Computed values

Calculations on Cu1 O1 S1 Zn1 (11-20) [P3m1] (10.0 Å film) with LDA yield a γ_surf of 0.89 J/m².
Calculations on Ir1 Si1 Te1 (010) [P2_1/c] (12.5 Å film) with PET-OMat-S (machine-learned potential) yield a γ_surf of 1.30 J/m².
Calculations on the (100) surface of BaMg2Ga6 [Immm] (8.6 Å film) with HSE06 (remark: doubtful: it includes the strain energy of another functional's geometry) yield a γ_surf of 0.77 J/m².
Calculations on the (010) surface of TaW [P-1] (10.5 Å film) with PET-OMat-S (machine-learned potential) yield a γ_surf of 3.11 J/m².
With PBEsol, we obtain for Rh3 Sb1 Zn2 (11-20) [P-3m1] (6.5 Å film) a γ_surf of 1.44 J/m².
With LDA, we obtain for Co2 Cu1 Ti2 (100) [P4/mbm] (10.0 Å film) (remark: doubtful: it includes the strain energy of another functional's geometry) a γ_surf of 2.82 J/m².
With r²SCAN, we obtain for the (101) surface of Ti3MoCo2 [P4/mmm] (11.4 Å film) a γ_surf of 2.69 J/m².
Calculations on Cu1 In3 La1 (100) [I4mm] (6.8 Å film) with PET-OMAD-S (machine-learned potential) yield a γ_surf of 0.82 J/m².
With r²SCAN, we obtain for Cd2 S1 Se1 (110) [I-42d] (4.2 Å film) a γ_surf of 0.35 J/m².
Calculations on Al3 Nb2 Pd1 (10-10) [P6_3/mmc] (9.0 Å film) with r²SCAN yield a γ_surf of 2.16 J/m².
Calculations on Al1 Fe1 Mn1 (100) [P4/nmm] (7.0 Å film) with r²SCAN yield a γ_surf of 2.04 J/m².
With PBEsol, we obtain for Al1 O6 Ta2 (001) [P4_2/mnm] (8.9 Å film) a γ_surf of 2.18 J/m².
With r²SCAN, we obtain for Ta1 W5 (110) [C2/m] (12.0 Å film) a γ_surf of 4.00 J/m².
With r²SCAN, we obtain for the (100) surface of Co3Ag2Cu2 [I4mm] (5.3 Å film) (remark: doubtful: it includes the strain energy of another functional's geometry) a γ_surf of 1.53 J/m².
Calculations on Ga1 Pt3 (101) [I4/mcm] (9.0 Å film) with HSE06 (remark: doubtful: it includes the strain energy of another functional's geometry) yield a γ_surf of 1.66 J/m².
Calculations on Co2 Fe3 (001) [I4/mmm] (21.1 Å film) with BEEF-vdW (remark: doubtful: it includes the strain energy of another functional's geometry) yield a γ_surf of 2.58 J/m².
Calculations on Ge1 Si5 V1 W2 (110) [I4mm] (9.0 Å film) with PET-OMat-S (machine-learned potential) yield a γ_surf of 1.92 J/m².
With r²SCAN, we obtain for Al1 Cu1 Ir1 Ni1 (110) [F-43m] (6.2 Å film) (remark: doubtful: the cell's symmetry or starting geometry may have kept it from a lower structure) a γ_surf of 2.13 J/m².
Calculations on Cu4 P2 Sc1 (11-20) [R-3m] (5.9 Å film) with PBEsol yield a γ_surf of 1.38 J/m².
With r2SCAN+SOC, we obtain for the (110) surface of Ir4Rh [I4/m] (4.3 Å film) (remark: doubtful: it includes the strain energy of another functional's geometry) a γ_surf of 3.33 J/m².
With HSE06, we obtain for P1 Pt1 S1 (110) [P2_13] (8.2 Å film) (remark: doubtful: it includes the strain energy of another functional's geometry) a γ_surf of 0.53 J/m².
Calculations on Mo1 Nb4 W5 (110) [P4/mmm] (9.0 Å film) with r²SCAN yield a γ_surf of 2.98 J/m².
With HSE06, we obtain for Mo1 Ti1 V2 (110) [Fm-3m] (4.3 Å film) (remark: doubtful: it includes the strain energy of another functional's geometry) a γ_surf of 2.39 J/m².
Calculations on Cu2 In4 Sr3 (110) [C2/m] (17.2 Å film) with vdW-DF3-opt2 (remark: doubtful: it includes the strain energy of another functional's geometry) yield a γ_surf of 0.75 J/m².